Simulation summary

Calculations on the gas-phase reaction Al(CH3CH(CH2)CH3)2Cl → Al(CH3CH(CH2)CH3)(CH3)Cl + CH3CHCH2 with ωB97M-V//PBE0-D3(BJ) (remark: this method missed its lab check on main-group barriers) yield an activation enthalpy ΔH‡ at 298 K, one step of 149.1 kJ mol⁻¹.
Calculations on the gas-phase reaction SiH2(NMe2)2 + HF → SiHF(NMe2)2 + H2 with PBE0-D3(BJ) (remark: not checked against measurements; the barrier from the reactants' complex may be much higher) yield a one-step activation enthalpy at 298 K relative to the separated reactants of 89.8 kJ mol⁻¹ and an activation entropy ΔS‡ at 298 K and 1 bar, elementary step, referenced to the isolated reactants of -151 J/(mol K).
With CCSD(T)//PBE0-D3(BJ), we obtain for the gas-phase reaction Ge(vinyl)Cl3 → GeHCl3 + C2H2 (remark: not checked against measurements) a ΔH‡_298K for a single step of 410.7 kJ mol⁻¹.
With CCSD(T)//PBE0-D3(BJ), we obtain for the gas-phase reaction Sb(iBu)3 → SbH(iBu)2 + Me2C=CH2 (remark: not checked against measurements) a ΔH‡_298K for a single step of 246.0 kJ mol⁻¹.